Formula, Symmetry, Theory, Result
Ti6Mn5Au, Immm, DFT-r2SCAN, formation energy relative to the convex hull 37 meV/atom
FeSbV, P-3m1, DFT-r2SCAN, formation energy relative to the convex hull 242 meV/atom; cohesive energy per atom 3.91 eV atom⁻¹; DOS at the Fermi level 0.28 per eV per atom; band value of the electronic specific heat coefficient 1.98 mJ/(mol K²); mass density 7.83 g/cm³; ΔHf (incl. SOC) 0.054 eV atom⁻¹
I10IrLa6, P-1, r2SCAN+rVV10, formation energy relative to the convex hull 12 meV/atom; cohesive energy per atom 4.38 eV atom⁻¹; mass density 5.39 g/cm³; ΔHf (incl. SOC) -1.571 eV atom⁻¹
Al8V5, Fmm2, DFT-r2SCAN, formation energy relative to the convex hull 44 meV/atom